Relaxed structures from a DFT study of gaseous SbCl2(OiPr); name: dichloro(isopropoxo)antimony

They can include metastable forms and fragments. An ion may have rearranged or come apart. Learned potentials proposed many of the starting structures.

The neutral form of SbCl2(OiPr) (3 C, 2 Cl, 7 H, 1 O and 1 Sb atoms, singlet), relaxed in ωB97X-D3(BJ):
14
pbc="F F F"
Sb 0.402 0.688 2.682
Cl 0.473 2.831 1.748
Cl 2.609 0.143 2.135
C -1.203 0.549 -0.937
C -0.042 -0.052 -0.158
C 0.389 -1.417 -0.672
O -0.453 -0.198 1.218
H -0.929 0.678 -1.996
H -2.083 -0.111 -0.88
H -1.473 1.533 -0.525
H 0.818 0.638 -0.207
H -0.447 -2.131 -0.606
H 1.23 -1.804 -0.077
H 0.709 -1.348 -1.724

The cation of SbCl2(OiPr) (3 C, 2 Cl, 7 H, 1 O and 1 Sb atoms, charge +1, doublet), relaxed in ωB97X-D3(BJ):
14
pbc="F F F"
Sb 0.45 0.218 2.894
Cl 2.419 -0.59 2.052
Cl -0.683 -1.755 3.036
C -0.487 1.345 -1.275
C 0.153 0.435 -0.243
C -0.16 -1.126 -0.595
O -0.405 0.565 0.986
H -0.057 1.137 -2.265
H -1.576 1.197 -1.313
H -0.279 2.393 -1.013
H 1.259 0.47 -0.201
H -1.246 -1.274 -0.591
H 0.345 -1.777 0.129
H 0.266 -1.239 -1.602

The anion of SbCl2(OiPr) (3 C, 2 Cl, 7 H, 1 O and 1 Sb atoms, charge -1, doublet), relaxed in ωB97X-D3(BJ):
14
pbc="F F F"
Sb 0.688 -2.497 -0.944
Cl 0.542 -1.713 -3.402
Cl 1.075 -2.936 1.605
C 0.527 1.166 -0.685
C 0.024 0.098 0.285
C -1.086 0.614 1.196
O -0.488 -1.011 -0.437
H 0.947 2.031 -0.141
H -0.297 1.512 -1.329
H 1.306 0.749 -1.342
H 0.863 -0.23 0.929
H -0.743 1.481 1.787
H -1.958 0.92 0.593
H -1.399 -0.184 1.886

The neutral form of SbCl(OiPr) (3 C, 1 Cl, 7 H, 1 O and 1 Sb atoms, doublet), relaxed in ωB97X-D3(BJ):
13
pbc="F F F"
Sb -0.745 0.354 -2.839
Cl 1.562 0.75 -3.003
C -0.143 -1.275 1.055
C 0.116 -0.229 -0.02
C -0.098 1.194 0.483
O -0.768 -0.519 -1.112
H 0.002 -2.287 0.648
H -1.177 -1.194 1.425
H 0.546 -1.137 1.903
H 1.156 -0.329 -0.378
H 0.565 1.409 1.336
H 0.126 1.93 -0.307
H -1.142 1.332 0.807

The cation of SbCl(OiPr) (3 C, 1 Cl, 7 H, 1 O and 1 Sb atoms, charge +1, singlet), relaxed in ωB97X-D3(BJ):
13
pbc="F F F"
Sb -0.637 -0.018 -2.933
Cl 1.469 0.793 -3.045
C -0.165 -1.275 1.019
C 0.139 -0.177 0.021
C -0.085 1.23 0.543
O -0.785 -0.381 -1.123
H -0.022 -2.27 0.573
H -1.197 -1.191 1.389
H 0.521 -1.183 1.875
H 1.16 -0.283 -0.378
H 0.58 1.408 1.402
H 0.148 1.987 -0.222
H -1.125 1.359 0.879

The anion of SbCl(OiPr) (3 C, 1 Cl, 7 H, 1 O and 1 Sb atoms, charge -1, singlet), relaxed in ωB97X-D3(BJ):
13
pbc="F F F"
Sb 2.288 -1.699 0.962
Cl 0.955 -2.068 3.015
C -0.002 0.689 -1.568
C 0.251 0.176 -0.148
C -1.025 0.194 0.695
O 0.768 -1.132 -0.225
H -0.72 0.028 -2.083
H 0.937 0.688 -2.145
H -0.41 1.715 -1.56
H 0.994 0.844 0.337
H -1.784 -0.466 0.241
H -1.443 1.214 0.772
H -0.808 -0.182 1.706
